Calculated properties

HSE06 with spin–orbit coupling gives electrons in orthorhombic AlPSe2S2 (#16) a thermopower at 600 K for a doping level of 1e+18 cm⁻³ of -650 μV/K, a thermopower at 600 K for a doping level of 1e+19 cm⁻³ of -453 μV/K, a thermopower at 600 K for a doping level of 1e+20 cm⁻³ of -262 μV/K and a thermopower at 600 K for a doping level of 1e+21 cm⁻³ of -96 μV/K. HSE06 with spin–orbit coupling gives electrons in elpasolite Cs2NaBiF6 (Fm-3m) a thermopower at 600 K for a doping level of 1e+18 cm⁻³ of -674 μV/K, a thermopower at 600 K for a doping level of 1e+19 cm⁻³ of -476 μV/K, a thermopower at 600 K for a doping level of 1e+20 cm⁻³ of -281 μV/K and a thermopower at 600 K for a doping level of 1e+21 cm⁻³ of -108 μV/K. HSE06 with spin–orbit coupling gives holes in orthorhombic ordered SrZr0.25Ti0.75O3 (#47) a thermopower at 600 K for a doping level of 1e+18 cm⁻³ of 788 μV/K, a thermopower at 600 K for a doping level of 1e+19 cm⁻³ of 590 μV/K, a thermopower at 600 K for a doping level of 1e+20 cm⁻³ of 392 μV/K and a thermopower at 600 K for a doping level of 1e+21 cm⁻³ of 199 μV/K. HSE06 with spin–orbit coupling predicts that holes in ZrO2 (Pca21) has a thermopower at 600 K for a doping level of 1e+18 cm⁻³ of 747 μV/K, a thermopower at 600 K for a doping level of 1e+19 cm⁻³ of 549 μV/K, a thermopower at 600 K for a doping level of 1e+20 cm⁻³ of 355 μV/K and a thermopower at 600 K for a doping level of 1e+21 cm⁻³ of 186 μV/K. HSE06 with spin–orbit coupling gives electrons in gamma-P3N5 a thermopower at 600 K for a doping level of 1e+18 cm⁻³ of -671 μV/K, a thermopower at 600 K for a doping level of 1e+19 cm⁻³ of -473 μV/K, a thermopower at 600 K for a doping level of 1e+20 cm⁻³ of -276 μV/K and a thermopower at 600 K for a doping level of 1e+21 cm⁻³ of -96 μV/K. HSE06 with spin–orbit coupling gives electrons in As2Se2S (C2/m) a thermopower at 600 K for a doping level of 1e+18 cm⁻³ of -507 μV/K, a thermopower at 600 K for a doping level of 1e+19 cm⁻³ of -311 μV/K, a thermopower at 600 K for a doping level of 1e+20 cm⁻³ of -135 μV/K and a thermopower at 600 K for a doping level of 1e+21 cm⁻³ of -52 μV/K. r2SCAN with spin–orbit coupling predicts that electrons in trigonal Ag2Sc2HfS6 (#162) (remark: The undoped crystal's own electrons and holes change the coefficient by 10 μV/K or more up to 10¹⁸ per cm³ at 900 K, and the second set's often at heavier doping and lower temperature too. Those values hang on the gap, and on giving electrons and holes the same relaxation time. r2SCAN usually makes a gap too narrow. HSE06 gives these bands a gap of 1.82 eV) has a thermopower at 600 K for a doping level of 1e+18 cm⁻³ of -651 μV/K, a thermopower at 600 K for a doping level of 1e+19 cm⁻³ of -454 μV/K, a thermopower at 600 K for a doping level of 1e+20 cm⁻³ of -261 μV/K and a thermopower at 600 K for a doping level of 1e+21 cm⁻³ of -99 μV/K. r2SCAN with spin–orbit coupling gives holes in tetragonal BaCa2Ti2H14 (#139) a thermopower at 600 K for a doping level of 1e+18 cm⁻³ of 664 μV/K, a thermopower at 600 K for a doping level of 1e+19 cm⁻³ of 466 μV/K, a thermopower at 600 K for a doping level of 1e+20 cm⁻³ of 268 μV/K and a thermopower at 600 K for a doping level of 1e+21 cm⁻³ of 80 μV/K. r2SCAN with spin–orbit coupling gives electrons in X1-La2SiO5 (remark: The electrons are so heavy that they may hop rather than move in bands, which the calculation assumes) a thermopower at 600 K for a doping level of 1e+18 cm⁻³ of -841 μV/K, a thermopower at 600 K for a doping level of 1e+19 cm⁻³ of -643 μV/K, a thermopower at 600 K for a doping level of 1e+20 cm⁻³ of -444 μV/K and a thermopower at 600 K for a doping level of 1e+21 cm⁻³ of -246 μV/K. HSE06 with spin–orbit coupling gives electrons in In6S7 (P21/m) a thermopower at 600 K for a doping level of 1e+18 cm⁻³ of -532 μV/K, a thermopower at 600 K for a doping level of 1e+19 cm⁻³ of -339 μV/K, a thermopower at 600 K for a doping level of 1e+20 cm⁻³ of -175 μV/K and a thermopower at 600 K for a doping level of 1e+21 cm⁻³ of -56 μV/K. HSE06 with spin–orbit coupling gives holes in monoclinic Tl2Au2P2Se6 (#12) a thermopower at 600 K for a doping level of 1e+18 cm⁻³ of 648 μV/K, a thermopower at 600 K for a doping level of 1e+19 cm⁻³ of 450 μV/K, a thermopower at 600 K for a doping level of 1e+20 cm⁻³ of 257 μV/K and a thermopower at 600 K for a doping level of 1e+21 cm⁻³ of 83 μV/K. HSE06 with spin–orbit coupling gives electrons in Ba2Zr3O8 (C2/m) a thermopower at 600 K for a doping level of 1e+18 cm⁻³ of -674 μV/K, a thermopower at 600 K for a doping level of 1e+19 cm⁻³ of -476 μV/K, a thermopower at 600 K for a doping level of 1e+20 cm⁻³ of -283 μV/K and a thermopower at 600 K for a doping level of 1e+21 cm⁻³ of -129 μV/K.